Computed values

Formula & Space group & Functional & Calculated lowest direct bandgap [eV] & Calculated E_gap with SO coupling [eV] & Calculated SOC-corrected minimum direct gap [eV] & lab value \\
\hline
BiLaBa2O6 & P21/c & HSE06 & 3.76 & 3.48 & 3.80 & BiLaBa2O6 (monoclinic double perovskite, C2/m): optical gap 1.77 eV (powder, diffuse reflectance) \\
PbSCl & C2/m & HSE06 & 2.20 & 1.90 & 1.95 & - \\